Simulation summary

Formula & Case & Method & Remark & Mean θ$_{tilt}$ (tail axis to surface normal) [deg] \\
\hline
bare Cu(111) substrate & ordered monolayer of the carboxylic acid C7HF5O2 (R-COOH → RCOO* + ½ H2, R = pentafluorophenyl), Γ = 3.64 molecules nm⁻², 2/cell & rev-vdW-DF2 & this kind of calculation missed its lab check; such tilts were far too large & 18 \\